Simulation summary

MgHfO₃ (magnesium hafnium oxide) (space group No. 99) was studied in DFT-PBEsol, where its electron effective mass equals 0.40 mₑ.

Within DFT-PBEsol, Sr2SbCl (space group P3m1) is found to have an electron effective mass of 0.28 mₑ.

ferroelectric orthorhombic HfO₂ (at a pressure of 10 GPa) was studied in DFT (r2SCAN), where its electron effective mass equals 1.68 mₑ.

A sheet of Bi2S3 (+1% biaxial strain in its plane) was studied in DFT (r2SCAN), where its electron effective mass equals 0.16 mₑ.

ordered AlSe₀.₇₅S₀.₂₅ (space group No. 8) (keeping the Ga₄Se₃S lattice) was studied in rev-vdW-DF2 (remark: doubtful), where its electron effective mass equals 0.41 mₑ.

Within DFT-PBE, InAlO₃ (indium aluminum oxide) (space group No. 155) (-2.25% biaxial (112̄0) strain at constant perpendicular cell length) is found to have an electron effective mass of 0.27 mₑ.

Within DFT-PBEsol, Ba₂ZrSnO₆ (barium zirconium tin oxide) (space group No. 123) is found to have an electron effective mass of 0.39 mₑ.

TaVO₅ (tantalum vanadium oxide) (space group No. 6) (at a pressure of 20 GPa) was studied in DFT-PBE (remark: doubtful), where its electron effective mass equals 0.88 mₑ.

ScAlO₃ (scandium aluminum oxide) (space group No. 160) (+1% strain applied along the [112̄0] axis) was studied in rev-vdW-DF2 (remark: doubtful), where its electron effective mass equals 1.64 mₑ.

La2YAl3O9 (space group P4/mmm) (-0.75% biaxial strain in the (001) plane) was studied in LAK, where its electron effective mass equals 0.51 mₑ.

Within DFT-PBE, BaCd₂P₂ (barium cadmium phosphide) (space group No. 164) (remark: doubtful) is found to have an electron effective mass of 0.15 mₑ.

Cl₅ILi₆ (space group No. 65) was studied in DFT-PBE, where its electron effective mass equals 0.43 mₑ.

A two-dimensional structure of BiS₃Sb (in-plane εxx = εyy = +1.5%) was studied in SCAN, where its electron effective mass equals 0.16 mₑ.

La₃YO₆ (lanthanum yttrium oxide) (space group No. 6) (-1.5% biaxial strain parallel to (001)) was studied in DFT-PBEsol (remark: doubtful), where its electron effective mass equals 1.19 mₑ.

Ga₂AlN₃ (gallium aluminum nitride) (space group No. 156) (+2.4% strain along [112̄0], no Poisson relaxation) was studied in DFT (LDA), where its electron effective mass equals 0.23 mₑ.

Within DFT-PBEsol, orthorhombic tridymite (O₂Si) (space group No. 20) (+3% strain applied along the [010] axis) is found to have an electron effective mass of 0.56 mₑ. Experiment gives O2Si (amorphous) an electron mass of 0.5 m_e (film, tunnelling effective mass, thermally grown thin oxide, Fowler-Nordheim tunnelling).

Cu₂GaAlO₄ (copper gallium aluminum oxide) (space group No. 164) (-0.5% strain applied along the [112̄0] axis) was studied in DFT (LDA), where its electron effective mass equals 0.55 mₑ.

Within DFT-PBEsol, Mg₂Na₄S₃Se (space group No. 1) is found to have an electron effective mass of 0.28 mₑ.

Within LDA+U, Ba₂TiSnO₆ (barium titanium tin oxide) (space group No. 38) is found to have an electron effective mass of 0.31 mₑ.

Within DFT (r2SCAN), Li₃PS₄ (space group No. 121) is found to have an electron effective mass of 1.14 mₑ.

orthorhombic perovskite BaO₃Pb (-0.5% strain applied along the [100] axis) was studied in DFT-PBEsol (remark: doubtful: the gap is so narrow that the bands may be inverted), where its electron effective mass equals 0.56 mₑ.

Within GLLB-SC, Ti3Pt3Ge2Si (space group I-4m2) (remark: doubtful) is found to have an electron effective mass of 0.55 mₑ.

Within DFT-PBE, Ge₂SbTe₅Y (space group No. 156) (at a pressure of 2 GPa) is found to have an electron effective mass of 0.37 mₑ.

Within WC, Mg5ZnS6 (space group C2/m) (-1% uniaxial strain along [100]) is found to have an electron effective mass of 0.36 mₑ.

Within DFT (LDA), MoSSe₃W (space group No. 156) (+3% strain along [0001], no Poisson relaxation) (remark: doubtful) is found to have an electron effective mass of 0.60 mₑ.

Within r2SCAN+rVV10, Al₅As₃GaP₃ (space group No. 156) (+2% biaxial (0001) strain at constant perpendicular cell length) (remark: doubtful) is found to have an electron effective mass of 0.17 mₑ.

Within DFT (r2SCAN), Cs2NaLaF6 (space group Fm-3m) is found to have an electron effective mass of 0.47 mₑ.

CaGa₄O₇ (calcium gallium oxide) (space group No. 15) (-2% biaxial strain parallel to (001)) was studied in DFT-PBE, where its electron effective mass equals 0.36 mₑ.

ordered Cd₀.₂₅Zn₀.₇₅S (space group No. 38) was studied in DFT-PBEsol, where its electron effective mass equals 0.17 mₑ.

Within MS2, HgPb₅S₃Te₃ (space group No. 156) (remark: doubtful: the gap is so narrow that the bands may be inverted) is found to have an electron effective mass of 0.15 mₑ.

A two-dimensional structure of In₈SSe₅Te₂ was studied in PBE+D3(BJ), where its electron effective mass equals 0.18 mₑ.

ordered Ge₀.₂Si₀.₈ (space group No. 74) was studied in DFT-PBE, where its electron effective mass equals 0.25 mₑ.